Task: estimate the r2SCAN+rVV10 result for the ligand transfer F* + Al(CH3)3 → CH3* + AlF(CH3)2, which hands CH3 to the added Zr atom (originally bonded to 6 F) on β-ZrF4(100) with one added ZrF4 unit (periodic surface cell, 1.54 nm² in area).
Answer: interatomic C-Zr distance in the activated complex (bond made by the reaction) 2.28 angstrom, interatomic Al-F distance in the activated complex (bond made by the reaction) 2.38 angstrom, Al-C separation at the saddle point (bond broken in the reaction) 2.59 angstrom and minimum possible magnitude of the TS imaginary frequency 134 cm⁻¹